When Ru(acac)(CO) adsorbed on Al/Ru-terminated RuAl(110) (acac: acetylacetonate) is calculated with r2SCAN+rVV10//rev-vdW-DF2 (remark: the same calculation in rev-vdW-DF2 missed its lab check; the slab's lower magnetic state isn't used), the E_form using solid Ru and CH4, H2O and H2 gases as references is 6.07 eV. When the reaction I* + H* → HI(g) (recombinative desorption) at two neighbouring top atoms (Ge-I and Ge-H) on otherwise H-covered Si(111) (1.15 nm² cell) is calculated with r2SCAN+rVV10 (remark: not checked against measurements), the overall reaction energy, products separated is 2.81 eV. We ran r2SCAN with semicore states on a Ga atom (bonded to 5 O at 1.85 to 2.06 Å) in amorphous Ga-Zn oxide (Ga:Zn = 5:1) (defect-free, quenched sample 3) (remark: such values missed their lab check; a learned potential made the glass; the sign means little, as η is near 1) and found that its C_Q(⁷¹Ga) is -14.3 MHz. We ran r2SCAN-D4//ωB97X-D3(BJ) on the gas-phase ion-pair formation e⁻ + TeH(OtBu) → Te(OtBu)⁺ + H⁻ + e⁻ (remark: not checked against measurements) and found that its Eth (thermochemical, 0 K) is 9.65 eV. When a Ga atom (bonded to 5 O; 3.09 Å from the defect) at interstitial H (charge -1; as a hydroxyl; nearest metals Ga at 2.3 Å, Ga at 2.5 Å, Ga at 2.6 Å, Ga at 2.7 Å and Ga at 2.9 Å) in a-InGaO (In:Ga = 1:5) is calculated with r²SCAN (remark: such values missed their lab check; a learned potential made the glass; metals trap two of the electrons, and in HSE06 such forms are almost never as stable as charge +1; includes a lasting rearrangement of the glass), the C_Q(⁷¹Ga) is -18.6 MHz and the asymmetry parameter of the nuclear quadrupole interaction is 0.77. When an O atom (neighbours Zn at 1.95 Å (which has 4 O), Zn at 2.18 Å (5 O), Zn at 2.21 Å (5 O), In at 2.29 Å (6 O)) in In-Ga-Zn oxide (amorphous, 5:1:6 metal atomic ratio) (sample 5, generated by quenching, no defect introduced, smeared by 1 eV, energy axis anchored to the peak position measured for ZnO) is calculated with LAK with a full core hole on r2SCAN geometries (remark: not checked against measurements; a learned potential made the glass), the X-ray absorption cross-section σ at O K-edge peak 1 of 3 is 0.97 Mb, the maximum cross-section σ_max of O K-edge absorption peak 2 of 3 is 0.78 Mb and the O K-edge XANES peak cross-section (peak 3 of 3) is 0.32 Mb. When Mn on Ga's site in GaAlSb2 (P-4m2) (an ordered alloy) is calculated with HSE, the shortest Mn–Sb bond length, q = 0 is 2.69 Å, the off-center distance of the Mn dopant, charge state 0 is 0.01 Å, the shortest Mn–Sb bond length, q = -1 is 2.70 Å and the off-center distance of the Mn dopant, charge state -1 is 0.01 Å. When an O atom (bonded to 3 In and 1 Zn at 1.95 to 2.22 Å) in In-Ga-Zn oxide (amorphous, 2:1:1 metal atomic ratio) (defect-free, melt-quenched sample 8) is calculated with LAK on r2SCAN geometries (remark: such values missed their lab check; a learned potential made the glass), the nuclear quadrupole coupling constant C_Q of ¹⁷O is -2.95 MHz. When Ca on Zr's site next to N on O's site in monoclinic ZrO2 (P21/c) (charge +3, at a 3-fold site of O, C1 symmetry, local vibrational mode: the 2nd highest of 3, mainly a stretch of O-N) is calculated with r²SCAN (remark: its lab check passed, but had no case like this; the structure may be metastable in r2SCAN), the isotopic shift in harmonic frequency on replacing the defect's ¹⁴N with ¹⁵N is -24.8 cm^-1 and the change in harmonic vibrational frequency on ¹⁸O labelling of one ¹⁶O lying 1.28 Å from the N of the defect is -22.5 cm^-1. When a H–Li defect pair (H_i–Li_Al) in wurtzite aluminium nitride (charge 0, spin 1/2, about Cs symmetry, nucleus: Al with 4 N at 1.87 to 1.89 Å, 1.89 Å from the atom with the most spin, mean of 2 alike) is calculated with r2SCAN on HSE06 geometries (remark: the isotropic part lacks core polarization), the ²⁷Al isotropic hyperfine coupling constant is -27.0 MHz and the axial part b of the aluminum-27 hyperfine interaction (A∥ = A_iso + 2b) is 0.76 MHz. When diffusion of molybdenum in bulk rhodium is calculated with r²SCAN (remark: this method missed its lab check), the sum of migration energy and any defect formation energy is 3.93 eV. We ran transition-state theory on r2SCAN+rVV10 on the reaction Ga(CH3)3(g) + H* → Ga(CH3)2* + CH4(g) (exchange with a surface group; the two bonds swap partners) at a surface Ge atom on H-covered Ge(001)-2×1 (2.56 nm² cell) (remark: not checked against measurements) and found that its lg(r/s⁻¹) per free surface site, gas → TS, 1 Torr, 300 °C is -3.2, its lg(r/s⁻¹) per free surface site, gas → TS, 1 Torr, 400 °C is -2.5, its lg(r/s⁻¹) per free surface site, gas → TS, 1 Torr, 500 °C is -2.1, its log10 k_ads→TS (k in s⁻¹) at 300 °C is 4.4, its log10 k_ads→TS (k in s⁻¹) at 400 °C is 5.5 and its log10 k_ads→TS (k in s⁻¹) at 500 °C is 6.3. We ran PBE0-D3(BJ)//ωB97X-D3(BJ) on the reactant complex of the gas-phase addition Mo((CH3)3CN)2(N(CH3)2)2 + CH3OH → Mo((CH3)3CNH)((CH3)3CN)(N(CH3)2)2(CH3O) (spin singlet) (remark: not checked against measurements) and found that its enthalpy relative to the separated reactants at 298 K is -29.1 kJ/mol. We ran RPBE ΔSCF on r2SCAN+rVV10 geometries on an F atom (in F3W; bonded to W, and to W of the surface; one of 2 alike) of the adsorbed product of the step WF4* → WF3* + F* (earlier: WF6 dissociates at its bond to F, then the fragment gives F to the face) on uncovered (110) face of tungsten (adsorbed at an areal density of 0.88/nm²) (remark: its lab check passed, but had no case like this; the product may have lower forms) and found that its F 1s binding energy (referenced to the Fermi level, calibrated to one measured line) is 684.63 eV. We ran ωB97M-V//ωB97X-D3(BJ) on the gas-phase dissociation Ge(MeCp)2⁻ (rearranged) → Ge(MeCp) + MeCp⁻ (remark: not checked against measurements) and found that its D(0 K) is 1.27 eV. We ran rev-vdW-DF2 on adsorbed AlBrI3 on the Al-terminated ZrAl3(110) slab in the D0₂₃ structure (remark: some starts fell apart, so it may be short-lived) and found that its closest I(ads)–Al(surf) contact is 2.89 Å, its Al–Br bond length in the adsorbate is 2.27 Å and its longest aluminum-iodine bond length in the adsorbate is 2.62 Å. We ran DD-PBE0 on HSE06 geometries on a Be–As defect pair (Be_Ga–As_N) in wurtzite gallium mononitride (P6_3mc) (charge 0, spin 1/2, about Cs symmetry, nucleus: As with 1 Be at 2.28 Å and 3 Ga at 2.29 to 2.30 Å, part of the defect and with the most spin) and found that its ⁷⁵As NQCC is 205 MHz and its spin density integrated over the atom's Voronoi cell is 0.447 electrons. We ran r2SCAN+rVV10 on the reaction O-SiMe2(NMe2)* + H2O → O-SiMe2(OH)* + HNMe2 (co-reactant's ligand exchange; following O-H* + SiMe2(NMe2)2 → O-SiMe2(NMe2)* + HNMe2; the grafted Si is bonded to one O of the surface) on amorphous InGaZnO4 with a surface OH density of 6.9 nm⁻² (cell area 1.16 nm²) (remark: not checked against measurements; includes a rearrangement after desorption; one patch of a glass that a learned potential made; the by-product is still bonded) and found that its desorption energy of the gas-phase product is -0.49 eV. We ran binary-encounter-Bethe (BEB) theory on Hartree-Fock orbitals with an ωB97M-V threshold on gaseous BCl2(hmds) (name: (bis(trimethylsilyl)amino)dichloroborane) (remark: this method missed its lab check) and found that its maximum of the total ionization cross section σ_ion(E) for electron collisions is 32.0 Å². When (100) cleavage with Mo replacing Cu atoms at the fracture plane in cubic copper (Cu) (Fm-3m) (1 Mo per 4 primitive in-plane unit cells (planar density 3.92 × 10¹⁴ cm⁻²), electrically neutral cell, fracture plane between layers initially 1.79 Å apart) is calculated with r2SCAN+rVV10 on r2SCAN geometries (remark: the same calculation in r2SCAN missed its lab check), the change in relaxed work of separation per Mo atom (bulk-to-surface segregation energy, negative if embrittling) is 0.30 eV and the relative change in relaxed work of separation with respect to the pure crystal is 4.7 %. When a Si–La defect pair (Si_Hf–La_Hf) in zircon-type hafnium(IV) silicate (lowest-energy configuration for each charge state) is calculated with HSE (remark: the pair may not be bound; the supercell may bias an open shell's anisotropy; it may have changed its form; not checked against measurements), the CTL (-2/-3) referenced to the valence band edge, -2% in-plane biaxial strain on (001) is 6.192 eV. When a Li–C defect pair (Li_i–C_O) in monoclinic hafnium(IV) oxide (S = 1/2 center of charge 0 and roughly C1 symmetry, on the O site coordinated by 4 Hf at 2.20 Å on average) is calculated with PBEsol on HSE06 geometries, the net unpaired spin on all carbon atoms combined is 0.64 electrons, the net unpaired spin on all hafnium atoms combined is 0.12 electrons, the net unpaired spin on all lithium atoms combined is 0.00 electrons and the net unpaired spin on all oxygen atoms combined is 0.24 electrons. When W on In's site near the interface of amorphous HfO2 on amorphous In3GaZn2O8 (0.7 Å into the amorphous In3GaZn2O8 from interface 2, at a site bonded to 6 O, Fermi level at the VBM of amorphous In3GaZn2O8, against bcc W and tetragonal In) is calculated with HISS (remark: one site in one model; includes a wider rearrangement of the stack; not converged with the cell's size; a hybrid's energy for a metal is a doubtful reference; not checked against measurements), the ΔEf, charge state +3 is -10.38 eV. We ran r²SCAN on interstitial H (H_i) diffusion in hexagonal Ta5N6 (P6_3/mcm) (remark: not checked against measurements; the real crystal is probably full of vacancies, unlike this ideal one) and found that its activation energy for migration along [001] neglecting zero-point energy is 1.81 eV and its Em along [001] (with ZPE) is 1.64 eV. When the aqueous conversion of In(C10H13N2O8)(H2O) and H2O into the In(C10H12N2O8)(H2O)2⁻ anion and H⁺ (ligand, in any protonation state: ethylenediaminetetraacetate) is calculated with PBE0-D3(BJ)/SMD//B3LYP-D4 with 12 explicit outer waters (remark: the same calculation in ωB97M-V/SMD missed its lab check; the method's mean absolute error on like measurements is 2.2 log units), the pKa (25 °C) is 4.6. We ran HSE on Os on Ti's site in tetragonal SrTiO3 (I4/mcm) (charge +1, spin 3/2, about C1 symmetry, nucleus: Os with 6 O at 1.93 to 1.96 Å, part of the defect and with the most spin) (remark: some of the distortion may be the host's own) and found that its spin density integrated over the atom's Voronoi cell is 1.939 electrons, its spin-up minus spin-down s occupation in the atom's PAW sphere is 0.097 electrons, its net p-electron spin within the atom's projector augmented-wave sphere is 0.015 electrons, its d-projected spin magnetization within the atom's PAW sphere is 1.976 electrons and its atomic f spin population ρf (PAW sphere) is -0.022 electrons. We ran r²SCAN on monoclinic (P21/c) ZrO2 with Se on 1.56% of the anion sites (stress-free, Zr32O63Se cell) (remark: not checked against measurements) and found that its total energy relative to the ferroelectric orthorhombic phase (Pca21) is -54.8 meV per formula unit. We ran PBEsol on r2SCAN geometries on one impact of a neutral 35 eV Ar atom on rearranged form of amorphous Si3N4 with F and NH (incident along the normal, aimed at a point 0.1 Å from the highest Si atom, on a line that passes 0.69 Å from F 0.6 Å above the top and 0.10 Å from Si 0.8 Å below the top, slab at 0 K, at the moment of the greatest force on the projectile) (remark: not checked against measurements; one trajectory, not a mean; a learned potential made the glass) and found that its potential energy referenced to the undisturbed surface and a distant projectile is 10.08 eV. We ran ωB97X-D3(BJ) on the reactant complex of the gas-phase ligand exchange Ir(EtCp)(cod) + AlCl3 → Ir(cod)Cl + Al(EtCp)Cl2 (singlet; cod: 1,5-cyclooctadiene) and found that its iridium–carbon distance for the bond that the reaction cleaves is 2.17 Å, its Mayer bond order for the iridium–carbon bond that undergoes cleavage in the reaction is 2.06, its aluminum–chlorine distance for the bond that the reaction cleaves is 2.13 Å, its Mayer bond order for the aluminum–chlorine bond that undergoes cleavage in the reaction is 1.11, its iridium–chlorine distance for the bond that the reaction forms is 4.26 Å and its MBO(Ir–Cl) for the bond formed during the reaction is 0.00. We ran r²SCAN on an O atom (bonded to 3 Zn; 3.67 Å from the defect) at interstitial H (charge +1; as a hydroxyl; nearest metals In at 2.5 Å, Zn at 2.5 Å, Zn at 2.6 Å, Zn at 2.8 Å and Zn at 2.8 Å) in a-InZnO (In:Zn = 1:5) (remark: not checked against measurements; a learned potential made the glass; includes a lasting rearrangement of the glass; without the cell's charged background, about 0.2 eV higher per unit of positive charge; with the core hole its sign may differ) and found that its initial-state O 1s core-level shift (CLS) from the mean O binding energy in the defect-free film is -0.18 eV and its O 1s binding energy shift in the initial-state approximation, relative to the same atom without the defect is 0.30 eV. We ran r2SCAN+rVV10//rev-vdW-DF2 on the reaction Ni(CH2CHCH2)(Cp)* → Ni(CH2CCH2)(Cp)* + H* on Si-terminated NiSi2(111) precovered with 2.6 N(CH3)2 per nm² (supercell area of 1.15 nm²) (remark: the same calculation in rev-vdW-DF2 missed its lab check on clean surfaces' barriers; the clean surface's value is doubtful; it binds differently on the clean surface) and found that its transition-state destabilization relative to the clean surface, both energies referenced to the gas (positive = less stable) is 1.28 eV. When the cleavage of adsorbed SiH2Cl2 to adsorbed SiH2Cl plus adsorbed Cl on Ni-terminated δ-Ni2Si(100) (b < a < c) precovered to 22.9 Ni per nm² (supercell area of 1.05 nm²) is calculated with RPBE//rev-vdW-DF2 (remark: an adsorbed state may be short-lived; it may split as it lands; the path may rise further; only an estimate, as no saddle converged; further bonds break past the saddle), the forward barrier Ea,fwd, referenced to the adsorbed reactant is 0.08 eV.